DFT results

compound  system  method  energy of mixing from WMoSe3Te and WMoSe3S as such sheets [meV/atom]
Mo₂SSe₆TeW₂  2D sheet  PBE  -2.519